Calculated properties

At the r²SCAN with HSE06 band edges level, a strontium vacancy in SrNb2O4 (Pbcm, no. 57) (in the growth that favours it most) (remark: further charges may be stable) shows a formation energy E_f of the defect with charge -2 for a Fermi level at the top of the valence band of 1.17 eV. According to DFT-r2SCAN, the (100) surface of AgZn2GaSe4 (Pm) (ending in half a plane of Ag over Se and, on the other side, ending in half a plane of Ag over Zn) has an avg. surface energy γ_s of 0.36 J m⁻² and an average of the principal surface stresses (mean of both faces, tension positive) of 0.5 N/m. At the DFT-r2SCAN level, the (010) surface of Sr2ZnF6 (Cmce) (ending in F over Sr, from the bulk band edges) shows an electron affinity of 1.42 eV. At the DFT-r2SCAN level, the (110) surface plane of Sc4O5 (I4/m, no. 87) (outermost layer half a plane of O, subsurface Sc and O) shows a Δz of surface O (positive away from the slab center) of -0.19 Å. According to r²SCAN+rVV10, the (100) surface plane of ordered Sn0.25Ge0.75Te (Pmmm, no. 47) (outermost layer SnGeTe2, subsurface Ge2Te2 and, on the other side, outermost layer Ge2Te2, subsurface SnGeTe2) has an avg. surface energy γ_s of 0.45 J m⁻² and an average of the principal surface stresses (mean of both faces, tension positive) of 0.4 N/m. At the DFT-HSE06 level, a defect pair of a germanium-on-aluminum substitution and a beryllium-on-aluminum substitution in wurtzite AlN (P63mc, no. 186) shows a metastable E(−/2−) - E_VBM of 4.67 eV and a metastable E_CBM - E(−/2−) of 0.93 eV. At the DFT-r2SCAN level, the (100) surface plane of Pr2Be2GeO7 (P-421m, no. 113) (outermost layer O, subsurface Pr) (remark: 4f levels left out) shows an energy of filled surface states above the top of the valence band of 0.15 eV, an empty surface state depth below E_C of 0.41 eV and an isotropic part of the surface stress tensor (positive for tension) of -0.8 N/m. At the DFT-r2SCAN level, SrBi2Ta2O9 (I4/mmm, no. 139) shows a theoretical band gap E_g of 2.70 eV. When SrBi2Ta2O9 (Cmc21) is measured, the band gap is 3.94 eV (photoconductivity). At the DFT-HSE06 level, the (10-2) surface plane of Sb3AsSe6 (P21/m, no. 11) (outermost layer Se, subsurface Se and SbAsSe3, from the bulk band edges) shows an electron affinity of 4.64 eV. At the DFT-r2SCAN level, the (0001) surface of AgRuO3 (R-3) (ending in Ag over 3 O, from the bulk band edges) shows an electron affinity of 4.23 eV. At the DFT-HSE06 level, the (101) surface plane of BaZnPF (P4/nmm, no. 129) (outermost layer Ba, subsurface ZnF, from the bulk band edges) shows an ionization potential (IP) of 2.66 eV. According to DFT-r2SCAN, a defect pair of a tin-on-hafnium substitution and a sulfur-on-oxygen substitution in baddeleyite-type HfO2 (remark: the host may rearrange around S_O–Sn_Hf(+6); S_O–Sn_Hf(+6) may not be converged; a level of S_O–Sn_Hf may be missing) has a metastable E(6+/5+) - E_VBM of 0.65 eV.